Calculated properties

N on O's site in amorphous In-Ga-Zn oxide (In:Ga:Zn = 5:1:6), Fermi level at the conduction band minimum, against ½N2 and ½O2 by HISS (remark: a learned potential made the glass; not checked against measurements, and a related check on crystals missed) => root-mean-square deviation of the formation energy from its site average, charge +1 0.56 eV, root-mean-square deviation of the formation energy from its site average, charge -1 0.32 eV
Si-Cl bond breaking in SiCl(OH)2-Cl (etch species: HF2⁻, solvent: water), 3 additional explicit H₂O, etchant at 1 mol L⁻¹, associative reaction path by PBE0-D3(BJ)/SMD//B3LYP-D4 (remark: this method missed its lab check) => effective activation Gibbs energy at 25 °C (maximum rise above the lowest preceding minimum, reactants included) 39.0 kJ mol⁻¹, log10 of the Eyring rate constant per bond (s⁻¹) at 25 °C and 1 M etchant 6.0
Nb (Im-3m), free-standing wire, 0.79 nm across and running along [100],, 9 atoms/cell by DFT (r2SCAN) (remark: magnetic here, unlike the bulk, perhaps spuriously; functionals differ widely on its moments; another spin state competes) => maximum atomic magnetic moment 0.48 μ_B, minimum atomic magnetic moment m_min (negative when opposite to the largest moment) 0.03 μ_B, net total of the atom-resolved magnetic moments (9-atom cell) 2.47 μ_B
SrTiO3 (Pm-3m), cubic perovskite structure, in shear on (110) along [001], other stresses relaxed by DFT-PBEsol (remark: in r2SCAN the structure is unstable, or nearly so, even before it's strained) => true shear stress at a shear strain of 21% 23.7 GPa, true shear stress at a shear strain of 24.5% 27.4 GPa, true shear stress at a shear strain of 28% 30.7 GPa, true shear stress at a shear strain of 31.5% 33.7 GPa, true shear stress at a shear strain of 35% 35.9 GPa, true shear stress at a shear strain of 38.5% 37.5 GPa
oxygen vacancy containing a single hydrogen atom, amorphous InGaZnO4, 3 K/ps cooling, mean value over the sites by HSE06 (relaxed in HSE06) (remark: a learned potential made the glass; not checked against measurements; leaves out levels buried in the valence band, so may be too shallow; some of its traps are shallow in r2SCAN, and may ionise in a larger cell) => filled Kohn-Sham defect level relative to the conduction band minimum, charge -1 -1.08 eV
neutral hydrolysis of the Si-O bond in the silicon oxynitride cluster model Si(OSiH3)2(NH2)-OSiH3 in water, 3 additional explicit water molecules, pure water, associative mechanism by PBE0-D3(BJ)/SMD//B3LYP-D4 (remark: this method missed its lab check) => effective activation Gibbs energy at 25 °C (maximum rise above the lowest preceding minimum, reactants included) 74.9 kJ mol⁻¹, common logarithm of the transition-state theory (TST) rate per bond per second in pure water at 25 °C -0.3
h-BN-like AlN with 25% Sc substitution on the cation sublattice, layers constrained to be planar, film constrained in plane to the (0001) net of the wurtzite phase, equibiaxial strain +3%, alloy modeled by one Al36Sc12N48 SQS by DFT (r2SCAN) (remark: not checked against measurements) => a-axis length 3.320 Å, lattice constant c 4.346 Å
H-precovered Si(001)-(2×1), reaction site excepted, with one Ge atom as the nearest non-bonded top-layer neighbour of like type, reaction Cl* + H* → HCl(g) (recombinative desorption) at the two atoms of one dimer (Si-Cl and Si-H), 2.36 nm² supercell by r2SCAN+rVV10 (remark: not checked against measurements) => energy change of reaction, final state = separated products 3.07 eV
P42/nmc tetragonal Hf0.5Zr0.5O2, Mg on 6.25% of cation sites, compensating O vacancies on 3.12% of O sites, zero stress, one Hf15Zr15Mg2O62 special quasirandom structure (SQS) by r2SCAN+rVV10 => effective coordination number around Mg 5.0, mean bond length at Mg sites 2.061 Å, effective coordination number around Hf 6.5, mean bond length at Hf sites 2.126 Å, effective coordination number around Zr 6.9, mean bond length at Zr sites 2.158 Å
gaseous GeN, name: germanium mononitride by B2GP-PLYP-D3(BJ)//ωB97X-D3(BJ) (remark: not checked against measurements) => vertical electron detachment energy of the anion 3.19 eV
CuAl2 (I4/mcm), interstitial B by PBEsol + defect scattering theory (remark: not checked against measurements) => isotropic average of the dilute-limit defect resistivity per at.% 5.68 μΩ cm per at.%
clean (100) surface of TiN, MoO2Cl2 adsorbed on a full inhibitor layer of diethyl sulfide (bound by Et2S → C2H5S* + C2H5*; 2.2 per nm²), less one molecule per cell,, surface cell area 1.78 nm² by transition-state theory on optB88-vdW//r2SCAN+rVV10 (remark: not checked against measurements; with estimated vibrations) => Arrhenius activation energy of molecular desorption at 400 °C 3.96 eV, log10 of the molecular desorption rate constant in s⁻¹ at 250 °C -19.1, log10 of the molecular desorption rate constant in s⁻¹ at 400 °C -10.5, log10 of the molecular desorption rate constant in s⁻¹ at 550 °C -5.1
interstitial F at the Σ7 (321)[-111] symmetric tilt grain boundary in CsCl-type NiAl, 1.09 at/nm² of solute by RPBE (remark: not checked against measurements) => E_seg at the most stable site vs. the same site type in bulk NiAl (negative if bound) -1.66 eV
C2F3⁺ + I + 2e⁻ channel in electron ionization of gaseous C2F3I, parent molecule: trifluoroiodoethylene by r2SCAN-D4//ωB97X-D3(BJ) (remark: a ground state's spin is unsure) => 0 K thermochemical threshold energy 12.48 eV
O vacancy near the interface of SiO2 on polar 4H-SiC surfaces, 4H-SiC(000-1)/a-SiO2, C face, interface 2, 3.8 Å into a-SiO2, site coordinated by 2 Si by DFT (r2SCAN) (remark: one site in one model; the same calculation in HSE06 missed its lab check) => effective correlation energy U for defect charge q = +1 -1.22 eV
full-Heusler ScNi2In by LAK (remark: not checked against measurements) => areal ballistic conductance for transport normal to the (001) plane 0.719 ×10¹⁵ S/m², areal ballistic conductance for transport normal to the (110) plane 0.814 ×10¹⁵ S/m², areal ballistic conductance for transport normal to the (111) plane 0.878 ×10¹⁵ S/m², average Sharvin conductance per unit area over all plane orientations 0.810 ×10¹⁵ S/m²
Si dangling bond (backed by two Si and one Ge) with added F near the interface of HfO2/SiO2 on Si0.75Ge0.25(001) strained to Si, depth 0.5 Å in Si0.75Ge0.25 from interface 1, upper Si0.75Ge0.25(001)/SiO2 interface by DFT (r2SCAN) (remark: one site in one model; the site was built around H, so may be tight; a lower structure may be missing; not checked against measurements) => binding energy (positive if bound) relative to interstitial F 6.5 Å into the Si0.75Ge0.25 (Fermi level at the VBM of Si0.75Ge0.25) 2.73 eV, binding energy (positive if bound) relative to interstitial F 6.5 Å into the Si0.75Ge0.25 (Fermi level at mid-gap of Si0.75Ge0.25) 3.02 eV, binding energy (positive if bound) relative to interstitial F 6.5 Å into the Si0.75Ge0.25 (Fermi level at the CBM of Si0.75Ge0.25) 2.73 eV
initially bare Cu(110), after adsorbing 1.4 I per nm², reaction HI(g) → I(surface) + 1/2 H2(g), 0.72 nm² cell by rev-vdW-DF2//r2SCAN+rVV10 (remark: r2SCAN+rVV10 missed its lab check) => average reaction energy from zero to this coverage -1.90 eV
Zn/Si co-substituted wurtzite AlN with cation-site fractions of 16.7% Zn and 16.7% Si, (0001)-oriented film at 0% biaxial strain, single Al32Zn8Si8N48 special quasirandom structure, monodomain by DFT-PBEsol (remark: not checked against measurements) => stress-form piezoelectric constant (e33) 1.26 C m⁻², stress-form piezoelectric constant (e31) -0.56 C m⁻², stress-form piezoelectric constant (e15) -0.34 C m⁻², e31,f -0.93 C m⁻²
gaseous Zr(MeCp)Me(OMe), name: methoxo(methyl)(methylcyclopentadienyl)zirconium by binary-encounter-Bethe (BEB) theory on Hartree-Fock orbitals with an ωB97M-V threshold (remark: not checked against measurements; Hartree-Fock's electronic state may differ from DFT's) => maximum total EI cross section 25.6 Å², electron energy at the peak of the ionisation cross section 74 eV
MgO (Fm-3m), Mg-site In (In(Mg)), q = +1 by DFT (r2SCAN) => d(In–O) for the 6 closest O atoms 2.14 Å, radial force constant kr between In and each of its 6 nearest O neighbours 6.7 eV/Å²
SiH4(a) + Cl(a) → SiH3(a) + HCl(a) on Mo3Si(110) (Si-terminated) by rev-vdW-DF2 (remark: this method missed its lab check) => activation energy Ea (reference: reactants adsorbed separately) 1.37 eV
w-InN, In-site Zn (Zn(In)), -1 charge state, 1 × 10²⁰ defects per cm³, excluding phonon scattering by free carriers by r2SCAN + T-matrix and Boltzmann transport (remark: this method missed its lab check on dopants that give free carriers; the defect's scattering is probably a little low) => lattice thermal conductivity perpendicular to the c axis at room temperature 85.6 W/mK, κph(300 K) along c 90.6 W/mK
hexagonal GeO2, Ge-site P (P(Ge)), lowest formation energy configuration for each q by DD-r2SCAN (remark: not checked against measurements) => relaxation volume ΔV_rel of the +1 charge state, Fermi energy at the valence band edge -10.8 Å³, charge-state +1 relaxation volume, Fermi level pinned to the conduction band edge -3.2 Å³, formation energy shift per percent of tensile biaxial (001) strain, q = +1, at EF = EV 35 meV/%, dE_f/dε for uniaxial stress ∥ [100] (ε > 0 in tension, q = +1, EF = E_VBM, min. over orientations) -1 meV/%, max. dE_f/dε over orientations (uniaxial stress ∥ [100], tensile ε > 0, q = +1, EF = E_VBM) 20 meV/%